Crystal & Space group & Theory & Heat of formation [eV atom⁻¹] \\
\hline
Zr6RuRh & I4/mmm & r2SCAN+rVV10 & -0.37 \\
SiCP2 & Pmn21 & r2SCAN+D3(BJ) & 0.36 \\